DFT results

Formula	Symmetry	Case	Method	Mean nearest-neighbor separation [Å]	Separation of the film's two opposite outermost atomic planes [Å]	Shortest interatomic contact [Å]
BeCd2SSe2	Imm2	(010) surface, 6.1 Å film	DFT (PBE)	2.363	4.005	2.261
ordered Ta0.5Nb0.5(010) surface	Cmme, No. 67	9.4 Å film	DFT (PBE)	2.777	6.843	2.764
orthorhombic NiGe	Pnma	(100) surface, 5.4 Å film	DFT (PBE)	2.356	4.830	2.322
MnCoP	Pnma	(010) surface, 3.4 Å film	DFT (PBE)	2.279	2.030	2.229